| compound | case | theory | remark | result |
|---|---|---|---|---|
| unsupported (001) nanosheet comprising 8 cationic layers of orthorhombic Pca21-Hf₀.₅Zr₀.₅O₂ | polar c axis, alternating Hf/Zr planes, (1×2) surface cell, 1 O²⁻ added to the positive face and as many removed from the negative face per 53 Å² | one-shot HSE06 on r2SCAN+rVV10 orbitals and geometries | not checked against measurements; rough, as the bare film leaves this phase | energy change from the bare film (per pair of charges put on the faces, negative if favorable) 2.421 eV |
| freestanding (111)-oriented film of R3-phase HfO₂ (5 cation layers thick) | indexing cell: 5.1 × 5.1 × 5.1 Å, positive face: added F⁻, negative face: F replacing O, coverage per face: 1 per 44 Å² cell | one-shot HSE06 on r2SCAN+rVV10 orbitals and geometries | not checked against measurements; it may have no barrier to the lower form; rough, as the bare film leaves this phase; only metastable | energy change from the bare film (per pair of charges put on the faces, taking up HF and giving off H2O, negative if favorable) -2.173 eV |
| unsupported (011) nanosheet comprising 8 cationic layers of orthorhombic Pca21-ZrO₂ | polar axis c, with 1 × (O²⁻ added on the positive face and O²⁻ taken off on the negative face) per 38 Å² cell | PBEsol on r2SCAN+rVV10 geometries | not checked against measurements; includes the effect of the field from its faces' net charge; it may have no barrier to the lower form; rough, as the bare film leaves this phase; only metastable | energy change from the bare film (per pair of charges put on the faces, negative if favorable) 1.912 eV |